wurtzite CdSe (space group P6_3mc), Gd replacing Cd | r2SCAN+rVV10 with HSE06 band edges (remark: this method missed its lab check) | highest stable charge state: 1 e | lowest thermodynamically stable charge state: 0.00 e
w-InN, Cl in an interstitial position | DD-RSH-CAM (remark: a lower state may be missing; this method missed its lab check) | highest stable charge state: 1 e | lowest thermodynamically stable charge state: 0.00 e
tetragonal O2Zr, S replacing O | r2SCAN with HSE06 band edges (remark: a further charge may be stable) | highest stable charge state: 6 e | lowest thermodynamically stable charge state: 0.00 e
rhombohedral YOF (space group R-3m), H on F's site | r2SCAN with HSE06 band edges | highest stable charge state: 2 e
β-N4Si3, Zr replacing Si | hybrid DFT (HSE06) (remark: a further charge may be stable) | highest stable charge state: 0.00 e
ferroelectric LiNbO3, Ni in an interstitial position | DD-RSH-CAM (remark: a further charge may be stable; a lower state may be missing; this method missed its lab check) | highest stable charge state: 4 e | lowest thermodynamically stable charge state: 0.00 e
cristobalite-like GeSe2 (space group I-42d), O in an interstitial position | hybrid DFT (HSE06) (remark: a lower state may be missing; this method missed its lab check) | highest stable charge state: 2 e | lowest thermodynamically stable charge state: -2 e
monoclinic As2Se3, Ti in an interstitial position | DD-RSH-CAM (remark: a lower state may be missing; this method missed its lab check) | highest stable charge state: 3 e | lowest thermodynamically stable charge state: -2 e